First-principles data

Calculations on the reaction Ru(chd)(CO)3 → RuC9H8O3(NH2)* (in which the surface's Si-N bond parts, with what it took from the surface in brackets; Ru(chd)(CO)3 = tricarbonyl(1,3-cyclohexadiene)ruthenium) at a full inhibitor layer of butanal (bound by butanal → C4H8O*; 0.9 per nm²) on non-crystalline Si3N4 with 4.3 surface NH2 and 4.3 surface NH per square nanometer (supercell area 1.16 nm², p_gas = 10 Pa) with transition-state theory on HSE06-D3(BJ)//r2SCAN+rVV10 (remark: not checked against measurements; its edge-sharing tetrahedra may be unusually reactive; one patch of a glass that a learned potential made; the slab has a lower form; with estimated vibrations) yield a log10 of the rate constant of the reaction from the adsorbed state in s⁻¹ (250 °C) of -1.6. Calculations on the reaction Hf(NMe2)4 → Hf(NMe2)3* + NMe2* (Hf(NMe2)4 = tetrakis(dimethylamido)hafnium) at a full inhibitor layer of diethyl sulfide (bound by Et2S → C2H5S* + C2H5*; 2.7 per nm²) on clean W(110) (supercell area 1.48 nm², p_gas = 10 Pa) with transition-state theory on optB88-vdW//r2SCAN+rVV10 (remark: not checked against measurements; the inhibitors move aside, over an unknown barrier; with estimated vibrations) yield a log10 of the rate constant of the reaction from the adsorbed state in s⁻¹ (250 °C) of -15.8. Calculations on the reaction Ru(tmm)(CO)3 → Ru(tmm)(CO)2* + CO (Ru(tmm)(CO)3 = tricarbonyl(trimethylenemethane)ruthenium) at a full inhibitor layer of trimethoxy(phenyl)silane (bound by SiPh(OMe)3 + H* → SiC8H11O2* + CH4O; 2.1 per nm²) on a-SiO2 with a surface OH coverage of 4.1 per nm² (supercell area 1.45 nm², p_gas = 10 Pa) with transition-state theory on HSE06-D3(BJ)//r2SCAN+rVV10 (remark: not checked against measurements; one patch of a glass that a learned potential made; the slab has a lower form; with estimated vibrations) yield a log10 of the rate constant of the reaction from the adsorbed state in s⁻¹ (250 °C) of -13.7. With transition-state theory on optB88-vdW//r2SCAN+rVV10, we obtain for the reaction O-H* + HfCp2Me2 → O-Hf(C5H5)Me2* + CpH (HfCp2Me2 = bis(cyclopentadienyl)dimethylhafnium) at a full inhibitor layer of acetylacetone (enol) (bound by Hacac + OH* → C5H7O2* + H2O; 3.3 per nm²) on a-HfO2 with a surface OH coverage of 6.7 per nm² (supercell area 1.19 nm², p_gas = 10 Pa) (remark: not checked against measurements; from a constrained structure, not a true saddle; one patch of a glass that a learned potential made; with estimated vibrations) a log10 of the rate constant of the reaction from the adsorbed state in s⁻¹ (250 °C) of -28.8. With transition-state theory on optB88-vdW//r2SCAN+rVV10, we obtain for the reaction MoF6 → MoF5* + F* at a full inhibitor layer of butylphosphonic acid (bound by BuPO3H2 + OH* → PC4H10O3* + H2O; 5.4 per nm²), less one molecule per cell, on a-Al2O3 with a surface OH coverage of 7.2 per nm² (supercell area 1.11 nm², p_gas = 10 Pa) (remark: not checked against measurements; a higher saddle may lie on the way; an unconfirmed saddle; one patch of a glass that a learned potential made; the reference layer relaxed to a lower form; the slab has a lower form; with estimated vibrations) a log10 of the rate constant of the reaction from the adsorbed state in s⁻¹ (400 °C) of 1.7. Calculations on the reaction Hf(NEtMe)4 → Hf(NEtMe)3* + NEtMe* (Hf(NEtMe)4 = tetrakis(ethylmethylamido)hafnium) at a full inhibitor layer of ethanol (bound by EtOH → C2H5O* + ½ H2; 5.7 per nm²) on clean Ru(0001) (supercell area 1.57 nm², p_gas = 10 Pa) with transition-state theory on optB88-vdW//r2SCAN+rVV10 (remark: not checked against measurements; an unconfirmed saddle; the inhibitors move aside, over an unknown barrier; with estimated vibrations) yield a log10 of the rate constant of the reaction from the adsorbed state in s⁻¹ (250 °C) of -12.3. Calculations on the reaction toluidine → C7H8N* + H* (by N-H scission, with the H going to the surface's N; toluidine = p-toluidine) on bare TiN(100) (1.16 nm² cell, gas at 10 Pa) with transition-state theory on rev-vdW-DF2//r2SCAN+rVV10 (remark: this method missed its lab check on sticking probabilities; with estimated vibrations) yield a log10 of the rate constant of the reaction from the adsorbed state in s⁻¹ (250 °C) of 5.8.